Calculated properties

Crystal & Case & Functional & H-O distance at the transition state (a bond that the reaction forms) [Å] & Al-O distance at the transition state (a bond that the reaction forms) [Å] & O-H distance at the transition state (a bond that the reaction breaks) [Å] & Al-O distance at the transition state (a bond that the reaction breaks) [Å] & Lower bound on the transition state's imaginary frequency [cm-1] \\
\hline
α-cristobalite SiO$_2$(101) with a single-silanol density of 4.9 nm⁻² & reaction O-H* + Al(OMe)3 → O-Al(OMe)2* + MeOH (first ligand exchange), computational cell spanning 1.63 nm^2 & r2SCAN+rVV10 & 1.22 & 1.83 & 1.19 & 1.80 & 519 \\